Q: What does rev-vdW-DF2 give for the reaction Mo(NH2)(Cp)* → MoCp(NH)* + H* on Mo/N-terminated β-Mo2N(001)?
A: The r(N···H) of the scissile bond in the transition structure is 1.40 angstrom, the absolute value of the transition-state imaginary frequency, frozen slab is 1275 1/cm, the transition-state net Bader charge of the adsorbate is -0.43 e and the ΔZPE‡ (forward) is -0.18 eV.

Q: What does rev-vdW-DF2 give for *N2H4 → *NH2NH + *H on Mo(110) predosed with bromine to 3.6 atoms nm⁻² (surface cell area 1.12 nm²)?
A: The r(N···H) of the scissile bond in the transition structure is 1.42 angstrom, the absolute value of the transition-state imaginary frequency, frozen slab is 1330 1/cm, the transition-state net Bader charge of the adsorbate is -0.36 e and the ΔZPE‡ (forward) is -0.23 eV.

Task: estimate the rev-vdW-DF2 result for the reaction Ta((CH3)3CN)(N(CH3)2)2(NH3)* → Ta((CH3)3CN)(N(CH3)2)2(NH2)* + H* on N-terminated ε-TaN(10-11).
Answer: r(N···H) of the scissile bond in the transition structure 1.29 angstrom, absolute value of the transition-state imaginary frequency, frozen slab 1330 1/cm, transition-state net Bader charge of the adsorbate -0.27 e and ΔZPE‡ (forward) -0.16 eV

Task: estimate the rev-vdW-DF2 result for the reaction HMe-amd* → Me-amd* + H* on Al-terminated RuAl(100) (HMe-amd: N,N'-dimethylacetamidine, Me-amd: N,N'-dimethylacetamidinate).
Answer: r(N···H) of the scissile bond in the transition structure 1.30 angstrom, absolute value of the transition-state imaginary frequency, frozen slab 1204 1/cm, transition-state net Bader charge of the adsorbate -0.73 e and ΔZPE‡ (forward) -0.17 eV